Computed values

compound	space group	case	method	remark	result	expt.
Pt2NiGe	Fmmm	-	optB88-vdW	-	computed bandgap energy 0.00 eV	-
Sr2MgAu	Amm2	-	r²SCAN	-	unit cell dimension a 4.596 angstrom; unit-cell parameter b 4.807 angstrom; lattice parameter c 12.22 angstrom; theoretical density 4.878 g/cm³; ⟨d_NN⟩ 3.091 angstrom	-
Ba3Ti2O7	Fmm2	-0.75% axial strain in the [010] direction	GGA-PBEsol	-	static k value 47.0	-
SrPH	R3m	-	PET-OMat-S (machine-learned potential)	without LO-TO splitting	top zone-centre optical mode 2126 cm-1	-
SrCaZrPbO6	R3	+0.8% uniaxial strain along [1-100]	r²SCAN	-	softest optical mode frequency at q = 0 (negative if unstable) 102.7 cm-1; average high-frequency dielectric constant 4.557; polarization-averaged long-wavelength refractive index 2.135	-
dicopper trioxide (Cu2O3)	Fdd2	-	HSE	doubtful	reciprocal of the direction-averaged inverse hole effective mass 6.945 m0	-
In2Ga2SeS2Te	Cm	-	r²SCAN+D3(BJ)	-	volume 26.9 Å³ per atom	-
CaAu2Si	R-3m	-	GGA-PBEsol	-	volume 20.6 Å³ per atom	-
Au8SeF6	R-3	-	GGA-PBEsol	-	softest optical mode frequency at q = 0 (negative if unstable) -59.32 cm-1	-
BaSr2Cu3O6	C2/m	-	r²SCAN+D3(BJ)-ATM	-	volume 13.7 Å³ per atom	-
hcp ruthenium metal	-	-	GGA-PBEsol	-	K_0 351 GPa	bulk modulus = 321 GPa (hexagonal)
Ag2ZnSiO4	Pc	(001) biaxial strain, ε = -3%	HSE	-	computed bandgap energy 2.17 eV	-